First-principles data

amorphous Ga-Zn oxide (Ga:Zn = 5:1), O atom (neighbours Ga at 1.83 Å (which has 4 O), Ga at 1.97 Å (5 O), Zn at 2.00 Å (3 O); 3.5 Å from the defect) at an O vacancy holding one H (charge 0; as H on metal; the missing O was bonded to 3 Ga; nearest metals Ga at 1.8 Å, Ga at 1.9 Å, Ga at 2.8 Å, Ga at 2.9 Å and Zn at 3.4 Å) by DFT (r2SCAN) (remark: a learned potential made the glass; the structure isn't a minimum in HSE06; this form is never the stable one in HSE06) => local s spin magnetization inside the PAW sphere 0.003 electrons, p-orbital spin population in the atom's PAW sphere 0.028 electrons
zincblende AlN with 8.33% of the cations replaced by Mg and 8.33% of the anions by O, zero external stress, random alloy modelled by one Al₄₄Mg₄N₄₄O₄ SQS by r²SCAN+rVV10 => volume per cation 21.04 Å3
the reaction Co(Me-amd)2(g) + 6 SiH2Cl2(g) → CoSi2(s) + 2 CH3NC(CH3)NCH2(g) + 4 SiHCl3(g) + 5 H2(g), Me-amd: N,N'-dimethylacetamidinate by RPBE//rev-vdW-DF2 (remark: this method missed its lab check, putting depositions too far uphill) => reaction energy without zero-point or thermal corrections 0.05 eV, Gibbs free energy of reaction at 200 °C and 1 bar partial pressure of each gas -2.32 eV, Gibbs free energy of reaction at 300 °C and 1 bar partial pressure of each gas -2.71 eV, Gibbs free energy of reaction at 400 °C and 1 bar partial pressure of each gas -3.12 eV
SiBr₂I* on Si-terminated C54-TiSi₂(111) by r²SCAN+rVV10//rev-vdW-DF2 (remark: the same calculation in rev-vdW-DF2 missed its lab check) => ΔE_form (ref. HBr(g), SiH₄(g), HI(g), H₂(g)) -3.39 eV